Formula  Space group  Case  Method  Result
W<sub>3</sub>MoSSe<sub>7</sub>  P3m1, no. 156  +2% biaxial strain in the (0001) plane, other dimensions held  optB88-vdW  hole effective mass (harmonic mean over directions) 0.911 m0
AlBN2  R3m  -  vdW-DF-C09  volume 8.3 Å³ per atom
Li<sub>3</sub>In  Fm-3m, no. 225  -  PET-MAD-S 1.6 (machine-learned potential)  modulus of rigidity (Hill average) 9.72 GPa; Hill Young's modulus E<sub>H</sub> 25.73 GPa; single-crystal elastic constant C11 27.36 GPa; single-crystal elastic constant C12 22.78 GPa; single-crystal elastic constant C44 22.59 GPa; ν (Hill average) 0.324
HfNb<sub>2</sub>CrC<sub>4</sub>  R3m, no. 160  -  LDA (VWN)  electronic density of states near the Fermi level (within about 0.2 eV) 0.491 states/eV per atom; spin polarisation of the electronic states near the Fermi level 24.10 %; maximum local spin moment 1.558 μB